CoGa [P-31m] by DFT-r2SCAN (remark: the magnetic order is undecided) -> maximum local moment m_max 2.11 μB, volume magnetization μ0M 0.19 T, absolute DOS spin polarization at EF 8 %, E(lowest non-FM order) − E(FM) 0.0 meV per magnetic atom
ErBiV2W2O12 [P21] by r2SCAN+U (remark: 4f moments left out) -> maximum local moment m_max 1.48 μB, volume magnetization μ0M 0.22 T, E(lowest non-FM order) − E(FM) 1 meV per magnetic atom
chromium tantalate (CrTaO4) [P2/m] by r2SCAN+U (remark: the magnetic order is undecided) -> maximum local moment m_max 2.47 μB, volume magnetization μ0M 0.00 T, E(lowest non-FM order) − E(FM) -3 meV per magnetic atom
FeCo6Ni [Fm-3m] by DFT-r2SCAN -> maximum local moment m_max 2.90 μB, volume magnetization μ0M 1.95 T, absolute DOS spin polarization at EF 60 %, E(lowest non-FM order) − E(FM) 135 meV per magnetic atom
Mn6Ti5Ge7O30 [P-1] by r2SCAN+U -> maximum local moment m_max 4.20 μB, volume magnetization μ0M 0.00 T, E(lowest non-FM order) − E(FM) -3 meV per magnetic atom
NiCr(BO3)2 [R-3] by r2SCAN+U -> maximum local moment m_max 1.82 μB, volume magnetization μ0M 0.00 T, E(lowest non-FM order) − E(FM) -26.8 meV per magnetic atom
Ge3O4(AsO4) [P-4] by DFT-r2SCAN -> maximum local moment m_max 0.11 μB, volume magnetization μ0M 0.00 T, E(lowest non-FM order) − E(FM) -7 meV per magnetic atom
LiNi3O4 [Pm-3m] by r2SCAN+U (remark: the magnetic order is undecided) -> maximum local moment m_max 1.59 μB, volume magnetization μ0M 0.28 T, absolute DOS spin polarization at EF 33 %, E(lowest non-FM order) − E(FM) -1 meV per magnetic atom